Computed values

When Ba8Pd2Pt3(110) (C2/m, monoclinic) (15.3 Å thick film) is calculated with r²SCAN+rVV10+SOC, the density of states within about 0.2 eV of the Fermi level is 0.527 states/eV per atom.
When a (110) surface slab of Al4BaGa2 (approximately 9 Å thick, indexed in the unit cell of the ordered structure) is calculated with PBEsol (remark: doubtful), the density of states within about 0.2 eV of the Fermi level is 0.380 states/eV per atom.
When Co4FeNi (P3m1, trigonal) is calculated with PBEsol, the density of states within about 0.2 eV of the Fermi level is 1.080 states/eV per atom, the spin polarisation near the Fermi level is -52.50 %, the shear modulus (Hill average) is 86.06 GPa, the Young's modulus (Hill average) is 228.0 GPa, the elastic constant C11 is 351.9 GPa and the elastic constant C12 is 194.3 GPa.
We ran HSE06 on GaPtZr4(100) (I422, tetragonal) (13.3 Å thick film) and found that its density of states within about 0.2 eV of the Fermi level is 0.860 states/eV per atom.
We ran HSE06 on a (010) film of Ta2NbAsP2 (about 15 Å thick ({10-10} on the underlying hexagonal axes), with Mo for the outermost Ta) and found that its density of states within about 0.2 eV of the Fermi level is 0.338 states/eV per atom.
When Ir2Ti (Cmmm, orthorhombic) is calculated with r²SCAN+rVV10, the density of states within about 0.2 eV of the Fermi level is 0.564 states/eV per atom.
When a (100) surface slab of BaFeSi3 (≈8-Å-thick layer with the outermost Fe substituted by Ni, indices in the ordered crystal's lattice basis) is calculated with r²SCAN-L, the density of states within about 0.2 eV of the Fermi level is 0.618 states/eV per atom.
We ran HSE06 on a (11-20) surface slab of La4N2O (approximately 9 Å thick, indexed in the unit cell of the ordered structure) and found that its density of states within about 0.2 eV of the Fermi level is 0.374 states/eV per atom.
We ran r2SCAN on Pt2Ta(110) (I4/mmm, tetragonal) (7.2 Å thick film) and found that its density of states within about 0.2 eV of the Fermi level is 0.534 states/eV per atom.
When a (110) surface slab of Ag7Pt3 (around 9 Å thick, {111} surface in the parent cubic setting, substitutional Cu on the outermost Ag sites) is calculated with HSE06 (remark: doubtful), the density of states within about 0.2 eV of the Fermi level is 0.277 states/eV per atom.
We ran r2SCAN on a (101) surface slab of Ag2AuMg3 (around 9 Å thick, {310} surface in the parent cubic setting, substitutional Cd on the outermost Ag sites) and found that its density of states within about 0.2 eV of the Fermi level is 0.374 states/eV per atom.
We ran r²SCAN+SOC on Ag7Al(100) (I4/mmm, tetragonal) (10.1 Å thick film) (remark: doubtful) and found that its density of states within about 0.2 eV of the Fermi level is 0.352 states/eV per atom.
When PtRh4(001) (I4/m, tetragonal) (7.6 Å thick film) is calculated with PBEsol, the density of states within about 0.2 eV of the Fermi level is 1.791 states/eV per atom.
We ran PBEsol on Cu2Ta (P6/mmm, hexagonal) and found that its density of states within about 0.2 eV of the Fermi level is 0.326 states/eV per atom, its mean Fermi velocity is 5.455 10⁵ m/s, its shear modulus (Hill average) is 90.42 GPa, its Young's modulus (Hill average) is 235.3 GPa, its elastic constant C11 is 352.6 GPa and its elastic constant C12 is 124.5 GPa.
We ran LDA on Ir4Nb5Pd(110) (P4/mmm, tetragonal) (8.0 Å thick film) and found that its density of states within about 0.2 eV of the Fermi level is 0.924 states/eV per atom.
When CoIr2Zn(100) (I-4m2, tetragonal) (7.4 Å thick film) is calculated with r2SCAN, the density of states within about 0.2 eV of the Fermi level is 0.831 states/eV per atom, the spin polarisation near the Fermi level is -8.35 % and the largest spin moment on one atom is 1.955 μB.
We ran LDA on Ga6La2Ni(110) (Fm-3m, cubic) (12.5 Å thick film) and found that its density of states within about 0.2 eV of the Fermi level is 0.499 states/eV per atom.
We ran r2SCAN on Nb3Ti3Zr(110) (P21/m, monoclinic) (7.7 Å thick film) and found that its density of states within about 0.2 eV of the Fermi level is 1.298 states/eV per atom.
We ran r2SCAN on a (001) film of SrPtIn (about 14 Å thick (on the ordered crystal's own axes), with Ni for the outermost Pt) and found that its density of states within about 0.2 eV of the Fermi level is 0.510 states/eV per atom.
We ran r2SCAN on AuInSc (P63/mmc, hexagonal) and found that its density of states within about 0.2 eV of the Fermi level is 0.467 states/eV per atom.
When the (110) surface of IrPtSi (F-43m) (6.0 Å film) is calculated with PBEsol (remark: doubtful), the density of states within about 0.2 eV of the Fermi level is 0.655 states/eV per atom.
We ran PBEsol on a (100) surface slab of AgBaCuSb2 (approximately 7 Å thick, indexed in the unit cell of the ordered structure) and found that its density of states within about 0.2 eV of the Fermi level is 0.443 states/eV per atom.
We ran HSE06 on Br4Cs2I2Tc(101) (I4/mmm, tetragonal) (12.4 Å thick film) and found that its density of states within about 0.2 eV of the Fermi level is 0.541 states/eV per atom.
When CoRuSi2Ta2 (R-3m, rhombohedral) is calculated with PBEsol, the density of states within about 0.2 eV of the Fermi level is 0.800 states/eV per atom, the shear modulus (Hill average) is 40.54 GPa, the Young's modulus (Hill average) is 113.9 GPa, the elastic constant C11 is 222.5 GPa, the elastic constant C12 is 193.3 GPa and the elastic constant C13 is 171.7 GPa.